First-principles data

According to r²SCAN+SOC, a neutral Al vacancy (next to 8 Al and 4 Ta) in Ta2CuAl5 [P4/mmm] (32-atom cell, from the pure elements) has a formation enthalpy of 3.1 eV.